crystal	symmetry	method	total magnetic moment per atom [μB per atom]
Ca3ThGe4	Pmm2, #25	r²SCAN	0.07